## Bi2OS2 [C2/m], 2D slab, 2-layer slab
r2SCAN+D3(BJ) results
conduction-band effective mass: 1.18 m0

## Li2PtBr6 [P-31m]
DFT-LDA results
conduction-band effective mass: 2.24 m0

## Mg4Zr3TiO12 [P-1]
rSCAN results
conduction-band effective mass: 1.32 m0

## Cs2PoAt6 [Fm-3m]
hybrid DFT (HSE06) results
conduction-band effective mass: 0.23 m0